{"formula": "Mg1 Mn1 Sn1", "sg": "P4/nmm", "xc": "optPBE-vdW", "heat of formation [eV atom⁻¹]": 0.0}
{"formula": "Ga1 Ge1 Ti4", "sg": "P-6m2", "case": "at the lattice parameters of Ti4GaSn", "xc": "HLE17", "N(E) within ~0.2 eV of E_F [states/eV per atom]": 1.070}
{"formula": "Ba4SbTe2I", "sg": "I4/mmm", "xc": "r²SCAN+D3(BJ)", "calculated electronic band gap [eV]": 0.9}
{"formula": "Al1 Ga1 Ge2 Ta8", "sg": "P422", "case": "+2.4% biaxial strain parallel to (001), zero out-of-plane strain", "xc": "TASK", "N(E) within ~0.4 eV of E_F [states/eV per atom]": 0.512}
{"formula": "Ir2 Rh1 V1", "sg": "P4/mmm", "case": "(110) plane strained biaxially by -2%", "xc": "PET-OMAD-S (machine-learned potential)", "lowest zone-center optical phonon frequency (negative if imaginary) [cm-1]": 122.0}
{"formula": "Ca2 F2 S1", "sg": "P-3m1", "case": "+1.5% [0001]/[1-100] shear strain", "xc": "r²SCAN+D4", "remark": "without LO-TO splitting", "ω_max(Γ) [cm-1]": 334}
{"formula": "Cd1 Se2 Zn1", "sg": "P-4m2", "xc": "DFT-r2SCAN", "energy relative to the composition-weighted average of ZnSe and CdSe in their F-43m forms [meV/atom]": 15.58}
{"formula": "Al3 As2 In2 Sb3", "sg": "R3m", "xc": "DFT-r2SCAN", "lowest zone-center optical phonon frequency (negative if imaginary) [cm-1]": 32.67}
{"formula": "rubidium dibromoiodide (RbIBr2)", "sg": "R-3m", "xc": "DFT-r2SCAN", "total (electronic + ionic) dielectric constant": 5}
{"formula": "Sn2PtSe6", "sg": "P-31m", "case": "+1.5% biaxial strain in the (0001) plane", "xc": "LDA (VWN)", "calculated smallest direct gap [eV]": 0.741}
{"formula": "Li2 S3 Sc1 Se1 Y1", "sg": "Pm", "xc": "evGW0@r²SCAN", "calculated electronic band gap [eV]": 3.4}
{"formula": "In1 Ni6 Sn5", "sg": "R32", "xc": "DFT-r2SCAN", "volume [Å^3/atom]": 17}
{"formula": "Ag2 F2 Se1 Sr2 Te1", "sg": "P4mm", "xc": "AM05", "volume [Å^3/atom]": 21}
{"formula": "Ge1 Li2 Ra1 Se4", "sg": "I-42m", "xc": "B3PW91", "volume [Å^3/atom]": 27}
{"formula": "Li2 Mg1 Rb2 Se4 Zn1", "sg": "C222", "xc": "AM05", "calculated smallest direct gap [eV]": 2.261}
{"formula": "MgSi5", "sg": "P-6m2", "xc": "PBEsol+D3", "volume [Å^3/atom]": 15}
{"formula": "MgK2ZnF6", "sg": "Fm-3m", "xc": "r²SCAN+D4", "volume [Å^3/atom]": 13}
{"formula": "InGaPBi", "sg": "P3m1", "case": "on the lattice of InGaPSb", "xc": "SevenNet-l3i5 (machine-learned potential)", "remark": "without LO-TO splitting", "ω_max(Γ) [cm-1]": 364}
{"formula": "Sc3N2", "sg": "P-3m1", "case": "+0.5% biaxial strain in the (0001) plane", "xc": "DFT-r2SCAN", "lowest zone-center optical phonon frequency (negative if imaginary) [cm-1]": 150.8}
{"formula": "Ag1 Rh1 S2", "sg": "P-3m1", "case": "at the lattice parameters of NaRhS2", "xc": "r²SCAN+D3(BJ)-ATM", "calculated electronic band gap [eV]": 0.4}
{"formula": "Al2 Ga1 Zr1", "sg": "I4/mmm", "xc": "DFT (LDA)", "volume [Å^3/atom]": 17}
{"formula": "Li2 Nb1 O6 Ta1", "sg": "Amm2", "xc": "vdW-DF2", "hole effective mass m_h* harmonically averaged over directions [m₀]": 3.114}
{"formula": "Pb2C", "sg": "I-4m2", "xc": "MACE-MPA-0 (machine-learned potential)", "volume [Å^3/atom]": 25}
{"formula": "Ca1 Mg1 Ni4", "sg": "F-43m", "xc": "LAK", "volume [Å^3/atom]": 15}